Calculations on Sc2Al2BiSb in I4mm with DFT-PBEsol yield a mean atomic volume of 21.8 Å^3/atom.